When ZnBa (space group No. 221) (on the lattice of BaCd) is calculated with r2SCAN meta-GGA, the density of states N(E) averaged over approximately E_F ± 0.2 eV is 0.799 states/eV per atom, the avg. Fermi velocity v_F is 5.844 10⁵ m/s, the direction-averaged Drude plasma frequency is 4.530 eV and the directionally averaged resistivity–mean free path product is 15.53 10⁻¹⁶ Ω m².

We ran DFT (PBE) on C (space group Fd-3m) (-2% biaxial strain in the (001) plane) and found that its total energy per atom referenced to zero strain is 17.16 meV/atom and its mean biaxial stress (tension positive) is -24.74 GPa.